Hg3Zn2SeTe4 (space group Cm) was studied in Stillinger-Weber (force field), where its volume equals 30.2 Å³ per atom.